Calculated properties

We ran hybrid DFT (HSE06) on RuAl2 (Fddd) and found that its energy of formation is -0.88 eV/atom.

When W<sub>2</sub>VSnS<sub>8</sub> (Imm2) is calculated with DFT (r2SCAN), the density of states within about 0.4 eV of the Fermi level is 0.212 states/eV per atom, the spin polarisation near the Fermi level is 31.46 % and the largest spin moment on one atom is 1.288 μB.

When Ba<sub>4</sub>Ni (Fdd2) ((001) in-plane biaxial strain of +2%) is calculated with DFT (r2SCAN) (remark: doubtful), the mean distance to the nearest neighbour is 3.065 Å and the shortest distance from Ni to its first shell of neighbours is 3.001 Å.

When PbMg<sub>2</sub>SeTe<sub>2</sub> (Cm) is calculated with WC, the hole mass (harmonic mean over directions) is 0.618 m_e.

When PdNiSn4 (P4/mmm) (+1.5% uniaxial strain along [001]) is calculated with SOGGA, the density of states within about 0.2 eV of the Fermi level is 0.401 states/eV per atom, the energy relative to the unstrained cell is 1.501 meV/atom and the uniaxial stress, positive in tension is 1.608 GPa.

We ran DFT (r2SCAN) on ScNiNO (Pmmm) and found that its net moment is 0.00 μB/atom.

We ran PET-OMat-S (machine-learned potential) on Li<sub>3</sub>AuZn (C2/c) (remark: without LO-TO splitting) and found that its top optical phonon is 414 cm-1.

When C<sub>16</sub>H<sub>10</sub>ZnN<sub>4</sub>O<sub>2</sub> (P-1) (P = 1 GPa) is calculated with r2SCAN+D3(BJ), the lattice constant a is 3.595 Å, the lattice constant b is 8.408 Å, the lattice constant c is 10.36 Å, the density is 1.944 g/cm³, the mean distance to the nearest neighbour is 1.196 Å and the shortest distance from C to its first shell of neighbours is 1.080 Å.

We ran hybrid DFT (HSE06) on PbLaFeSnO6 (Pc) (remark: not the ground state) and found that its net moment is 0.50 μB/atom.

We ran hybrid DFT (HSE06) on Mg<sub>2</sub>Zn<sub>3</sub>S<sub>2</sub>Te<sub>3</sub> (R3m) (-2% axial strain in the [1-100] direction) and found that its theoretical smallest direct gap is 1.529 eV, its energy relative to the unstrained cell is 2.145 meV/atom and its uniaxial stress, positive in tension is -1.209 GPa.

When Mn2Ga5 (P4/mbm) (at 3 GPa) is calculated with DFT (PBEsol), the change in volume is -2.381 %.

When ZnCdGe2P2As2 (C2) (+3% shear strain between [010] and [100]) is calculated with DFT (r2SCAN), the mean electron mass is 0.07 m_e.

We ran hybrid DFT (HSE06) on La<sub>2</sub>Ni<sub>2</sub>O<sub>5</sub> (C2/c) (P = 2 GPa) and found that its theoretical band gap is 2.25 eV.

When Cs<sub>2</sub>GaH<sub>4</sub>F (P4/mmm) (at the lattice parameters of Cs<sub>2</sub>AlH<sub>4</sub>F) is calculated with vdW-DF, the theoretical smallest direct gap is 1.726 eV.

We ran rev-vdW-DF2 on Ti<sub>4</sub>SnS<sub>7</sub>Se<sub>3</sub> (P3m1) and found that its energy of formation is -1.17 eV/atom.

When NiAuSn<sub>8</sub> (C222) is calculated with DFT-LDA, the density of states within about 0.2 eV of the Fermi level is 0.427 states/eV per atom.

We ran DFT (r2SCAN) on Na<sub>2</sub>SiMoN<sub>4</sub> (I-4) ((001) in-plane biaxial strain of +4.5%) and found that its energy relative to the unstrained cell is 18.55 meV/atom and its mean in-plane stress, positive in tension is 4.732 GPa.

When Pt<sub>2</sub>In (P6<sub>3</sub>/mmc) (at the lattice parameters of Ni<sub>2</sub>In) is calculated with OFR2, the density of states within about 0.2 eV of the Fermi level is 0.259 states/eV per atom.

We ran evGW@r2SCAN on In<sub>2</sub>SSe<sub>2</sub> (R3m) and found that its theoretical smallest direct gap is 1.264 eV.

We ran HLE17 on carbon diselenide (CSe<sub>2</sub>) (P4<sub>2</sub>/mnm) (P = 4.5 GPa) and found that its mean electron mass is 0.83 m_e.

When BeHg2SSe2 (Cmc21) is calculated with DFT-LDA (remark: doubtful: it includes the strain energy of another functional's geometry), the energy of formation is -0.46 eV/atom.

When TaV2Ni6Hg3 (Cmmm) (on the lattice of TaV2Ni6Zn3) is calculated with DFT (r2SCAN), the mean distance to the nearest neighbour is 2.462 Å and the mean distance from the Hg site to its 12 nearest neighbours is 2.623 Å.

We ran hybrid DFT (HSE06) on Mg<sub>2</sub>Co<sub>2</sub>Si (P4/mbm) and found that its theoretical band gap is 0.00 eV.

We ran DFT (PBEsol) on Cu<sub>8</sub>Ru (I4/mmm) and found that its density of states within about 0.2 eV of the Fermi level is 0.684 states/eV per atom, its shear modulus (Hill average) is 54.41 GPa, its Young's modulus (Hill average) is 148.5 GPa, its elastic constant C11 is 285.8 GPa, its elastic constant C12 is 96.96 GPa and its elastic constant C13 is 165.6 GPa.